DFT results

With DFT-r2SCAN, we obtain for Mn on the Ta site ($\mathrm{Mn_{Ta}}$) in B-Ta$_2$O$_5$ (No. 15) a local moment on the Mn atom (charge +1, in its PAW sphere) of 2.51 μB, a local moment on the Mn atom (charge 0, in its PAW sphere) of 2.63 μB, a local moment on the Mn atom (charge -1, in its PAW sphere) of 2.72 μB, a local moment on the Mn atom (charge -2, in its PAW sphere) of 3.63 μB and a local moment on the Mn atom (charge -3, in its PAW sphere) of 4.41 μB.
With B3LYP-D4/C-PCM with 12 explicit outer waters, we obtain for aqueous-phase [PtCl(OH)$_3$(H$_2$O)$_2$] (octahedral, singlet) a mean bond length from Pt to Cl of 2.355 Å, a mean bond length from Pt to hydroxide of 2.001 Å, a mean bond length from Pt to water of 2.067 Å, a number of hydrogen bonds donated to the outer waters of 7 and a number of hydrogen bonds accepted from the outer waters of 7.
With HSE06 on r²SCAN+rVV10 geometries, we obtain for 2H-MoS$_2$ (P63/mmc) with a substitutional P_S density of 7.7×10²⁰ cm⁻³ (2.08% of the S sublattice) (bulk layered crystal, periodic array of neutral dopants, at the undoped r2SCAN+rVV10 lattice, no spin-orbit coupling) (remark: this method missed its lab check) an optical effective mass (undoped host with as many holes in rigid bands) of 0.802 m_e and a unscreened plasma energy (undoped host with as many holes in rigid bands) of 1.15 eV.
With DFT-r2SCAN, we obtain for Ge on Si's site next to a vacancy of Si in NiSi2 (Fm-3m) (in the lowest form on its migration path) (remark: not checked against measurements) a lowest principal value of the elastic dipole (positive if it expands the crystal) of -8.9 eV, a middle principal value of the elastic dipole (positive if it expands the crystal) of -8.4 eV and a highest principal value of the elastic dipole (positive if it expands the crystal) of -6.6 eV.
With rev-vdW-DF2//r²SCAN+rVV10, we obtain for the reaction MoCl5 → MoCl4* + Cl* at a full inhibitor layer of 1,2,4-triazole (bound by triazole → C2H3N3*; 2.7 per nm²) on clean W(110) surface (1.48 nm² cell) (remark: not checked against measurements; the inhibitors move aside, over an unknown barrier) a reaction energy (from the separated reactants to the adsorbed products) of -3.26 eV.
With LAK on r²SCAN geometries, we obtain for an H atom (neighbours Zn at 1.79 Å (which has 4 O), In at 2.06 Å (4 O); nearest O at 2.43 and 2.52 Å) with the most spin in its sphere at interstitial H (charge 0; as H on metal; nearest metals Zn at 1.8 Å, In at 2.1 Å, In at 2.7 Å, Ga at 3.2 Å and In at 3.5 Å) in amorphous InGaZnO4 (cooled at 270 K/ps) (remark: a learned potential made the glass; the structure isn't a minimum in HSE06; this form is never the stable one in HSE06) a net s spin on the atom (in its PAW sphere) of 0.170 electrons.
Calculations on bis(ethylcyclopentadienyl)ruthenium adsorbed on a full inhibitor layer of butylamine (bound by BuNH2 → C4H11N*; 1.7 per nm²), less one molecule per cell, on amorphous Si$_3$N$_4$ with surface densities of 4.3 NH$_2$ and 4.3 NH per nm² (1.16 nm² cell) with transition-state theory on ωB97M-V//r²SCAN+rVV10 (remark: not checked against measurements; one patch of a glass that a learned potential made; the slab has a lower form; with estimated vibrations) yield a Arrhenius activation energy of molecular desorption (250 °C) of 1.08 eV, a log10 of the rate constant of molecular desorption in s⁻¹ (150 °C) of 5.4, a log10 of the rate constant of molecular desorption in s⁻¹ (250 °C) of 7.9 and a log10 of the rate constant of molecular desorption in s⁻¹ (350 °C) of 9.5.
With PBEsol ΔSCF on r²SCAN+rVV10 geometries, we obtain for a C atom (in C3H3N2; bonded to 2 N, and to 2 Mo of the surface) of reacted imidazole (split into C3H3N2 (on Mo) and H (on Mo)) on Mo(110)-(2×1)-O (θ = 1/2, 3-fold hollow sites) (coverage 0.89 per nm²) (remark: its lab check passed, but had no case like this; other products may be lower) a core-level C 1s binding energy (from the Fermi level, calibrated to one measured line) of 285.32 eV.
With RPBE, we obtain for off-center O on Si's site in ScSi (Cmcm) (remark: not checked against measurements) a formation energy relative to that of O's most stable site (extreme Sc-rich limit, where a native defect costs no energy) of 0.00 eV, a formation energy relative to that of O's most stable site (extreme Si-rich limit, where a native defect costs no energy) of 1.91 eV and a formation energy relative to that of O's most stable site (chemical potentials midway between their two extremes) of 0.29 eV.
Calculations on the reaction I2* → 2 I* on Si-terminated CoSi2(111) with harmonic transition-state theory on r²SCAN+rVV10//rev-vdW-DF2 (remark: the same calculation in rev-vdW-DF2 missed its lab check on barriers; the path may rise further; only an estimate, as no saddle converged) yield a log10 of the forward rate constant in s⁻¹ (200 °C) of 12.1, a log10 of the forward rate constant in s⁻¹ (300 °C) of 12.2, a log10 of the forward rate constant in s⁻¹ (400 °C) of 12.2, a log10 of the backward rate constant in s⁻¹ (300 °C, per site at unit coverages) of -5.3 and a log10 of the reaction probability per collision from the gas (300 °C) of 0.0.
With r²SCAN-D4//ωB97X-D3(BJ), we obtain for the product complex of the gas-phase protolysis MoF6 + (CH3)2NNH2 → Mo(CH3N(CH3)NH)F5 + HF (singlet) (remark: not checked against measurements) an enthalpy at 298 K relative to the separated reactants of -82.6 kJ/mol.
With scalar-relativistic r²SCAN, we obtain for a neutral K atom interacting with a neutral In atom in vacuum (lowest electronic state found, positive if the In end is positive) a dipole moment (0.6 Å apart) of -3.31 D, a dipole moment (0.7 Å apart) of -2.66 D, a dipole moment (0.8 Å apart) of -2.56 D, a dipole moment (0.9 Å apart) of -3.21 D, a dipole moment (1 Å apart) of -4.17 D and a dipole moment (1.1 Å apart) of -5.14 D.